Calculated properties

- BaCaBi [I4/mmm]: r²SCAN+rVV10 net magnetic moment μ 0.00 μB per atom
- O₃₂Sr₁₆V₇W [P4/mmm]: r²SCAN+U (remark: the magnetic order is undecided) net magnetic moment μ 0.02 μB per atom
- Mg2Ir5BeB2 [P4/mbm]: r2SCAN net magnetic moment μ 0.00 μB per atom
- Heusler AlPd₂Sc [Fm-3m]: LDA net magnetic moment μ 0.00 μB per atom
- O₈SnTi₃ [P2]: r2SCAN net magnetic moment μ 0.00 μB per atom
- Rh₇Sb₆Tb₄ [Im-3m]: r²SCAN+rVV10 (remark: 4f moments left out) net magnetic moment μ 0.00 μB per atom
- LuMnSn₂ [Pbam]: r2SCAN (remark: the magnetic order is undecided) net magnetic moment μ 0.00 μB per atom
- Ga3O3N [R-3m]: r²SCAN+rVV10 net magnetic moment μ 0.00 μB per atom
- CaMg₈S₂₄Zn₁₅ [P1]: r2SCAN net magnetic moment μ 0.00 μB per atom
- Ca₃GaN₃ [P6₃/m]: r2SCAN net magnetic moment μ 0.00 μB per atom
- Ca₂O₃V [P-3m1]: HSE06 net magnetic moment μ 0.00 μB per atom
- Al5O7(OH) [P63mc]: HSE06 net magnetic moment μ 0.00 μB per atom
- GeMn₅Si₂ [Amm2]: r2SCAN net magnetic moment μ 1.79 μB per atom
- SrMo6Te6 [P-6]: r²SCAN+rVV10 net magnetic moment μ 0.00 μB per atom
- Ca₂₆O₅₄Pb [I4/mmm]: r2SCAN net magnetic moment μ 0.00 μB per atom
- CuNb2O6 [Pbcn]: r²SCAN+U net magnetic moment μ 0.00 μB per atom
- Ag₂BeSnTe₄ [I-4]: r²SCAN+rVV10 net magnetic moment μ 0.00 μB per atom
- Pb8In15SbO40 [Cm]: r2SCAN net magnetic moment μ 0.00 μB per atom
- IrMg₂Pm [Cmcm]: r2SCAN (remark: 4f moments left out) net magnetic moment μ 0.00 μB per atom
- CoLi₃Ni₄O₈ [C2/m]: r2SCAN (remark: the magnetic order is undecided) net magnetic moment μ 0.12 μB per atom
- Co5Al6 [P-3m1]: r2SCAN net magnetic moment μ 0.00 μB per atom
- MgV2Ru3 [P4/mmm]: r²SCAN+rVV10 net magnetic moment μ 0.00 μB per atom
- Sc3MoN4 [I-43m]: r²SCAN+rVV10 net magnetic moment μ 0.00 μB per atom
- Al₆La₂NiSi₄ [R-3m]: r2SCAN net magnetic moment μ 0.00 μB per atom